First-principles data

1. bare (111)-oriented rhodium surface, surface Rh atom (bonded to H and 9 Rh; level with the adsorbate-free surface's top heavy atom; one of 3 alike) beside reacted HBr (split into Br (on Rh) and H (on Rh)), coverage 1.01 per nm²: RPBE ΔSCF on r²SCAN+rVV10 geometries (remark: other products may be lower) BE(Rh 3d5/2) relative to the Fermi edge with single-line experimental calibration 306.80 eV, E$_B$(Rh 3d5/2) − E$_B$(substrate Rh 3d5/2) -0.42 eV